DFT results

With WC, we obtain for a Zn atom occupying an Al lattice site (12-fold site) in ZrRhAl5 in P4/mmm (10% Zn doping) an electronic DOS in a window of about ±0.4 eV centered on the Fermi energy of 0.271 states/eV per atom.

Calculations on MgAu2Sn in P4/mmm with r²SCAN+rVV10+SOC yield an electronic DOS in a window of about ±0.4 eV centered on the Fermi energy of 0.307 states/eV per atom.